Computed values

We ran DFT-r2SCAN on TaNiIr (space group Pnma, no. 62) and found that its shear modulus is 100 GPa and its Young's modulus is 268 GPa.
We ran DFT-r2SCAN on Li4Al2Ti5Nb4O25 (space group P1, no. 1) and found that its shear modulus is 72 GPa and its Young's modulus is 189 GPa.